According to PET-OMat-S (machine-learned potential), Ni4GeSi3 (Pm, #6) has a mean atomic volume of 12 Å³/atom. According to SevenNet-l3i5 (machine-learned potential), TaNbN2 (P321, #150) has a B_0 of 270 GPa. According to PBE, GaAlO3 (Cm) has a formation energy of -2.4 eV/atom. According to r2SCAN, Li2InSn (Fm-3m, #225) (at a pressure of 6 GPa) has a mean atomic volume of 17 Å³/atom. At the HSE06@PBE level, a two-dimensional crystal of GeBi2Te4 (-0.8% in-plane uniaxial strain perpendicular to the shortest lattice vector) (remark: doubtful: the k-points may have missed a band edge, or a crossing of bands) shows an E_vac − E_VBM of 5.4 eV. According to MACE-MPA-0 (machine-learned potential), SrCuOTe (Cmcm, #63) (remark: doubtful: it relaxed to a cell whose proportions differ from the given one's by over 8%) has a formation energy of -1.2 eV/atom. According to LAK, Ti3VO8 (P-4m2, #115) (at a pressure of 5 GPa) has a magnetization M of 0.1 μ_B/atom. According to PBE, GaAlP2 (P3m1) (-1.6% uniaxial strain along [0001]) has a unit cell dimension a of 3.895 angstrom, a unit cell dimension c of 6.279 angstrom, a crystallographic density D_x of 3.193 g/cm³, a mean nearest-neighbour distance of 2.370 angstrom, a shortest center-to-vertex distance in the P coordination polyhedron of 2.369 angstrom and a first-shell P bond distance (max.) of 2.381 angstrom. At the PBEsol level, a two-dimensional crystal of SnSeTe shows a density of states within about 0.2 eV of the Fermi energy of 0.622 states/eV per atom. According to rev-vdW-DF2, Pd3Nb2Se8 (Pbam, #55) ((001)-plane biaxial strain: -2%) has a calculated minimum direct band gap of 0.655 eV. At the LDA (VWN) level, PdPbBi (I4mm, #107) ((001)-plane biaxial strain: +1.5%) (remark: doubtful: it includes the strain energy of another functional's geometry) shows a strain energy of 10.55 meV atom⁻¹. At the PBEsol level, ScGaAl2N4 (P3m1) (+1.5% biaxial strain in the (0001) plane, other dimensions held) shows a mean nearest-neighbour distance of 1.943 angstrom, a shortest center-to-vertex distance in the Ga coordination polyhedron of 1.979 angstrom and a first-shell Ga bond distance (max.) of 1.982 angstrom. According to PBEsol, RuCo2Si6 (Immm) has a unit cell dimension a of 3.781 angstrom, a unit-cell parameter b of 5.585 angstrom, a unit cell dimension c of 11.29 angstrom, a crystallographic density D_x of 5.397 g/cm³ and a mean nearest-neighbour distance of 2.320 angstrom. At the LDA level, Ge2HfTiO6 (Fm-3m, #225) shows a formation energy of -2.4 eV/atom. According to PBE+D3(BJ), SnMoS4 (P-6m2, #187) has a mean atomic volume of 19 Å³/atom. According to PBEsol, Mg2ZnO3 (Immm, #71) ((010)-plane biaxial strain: -1.6%) (remark: without LO-TO splitting) has a highest-frequency Γ mode without LO–TO splitting of 517 cm⁻¹.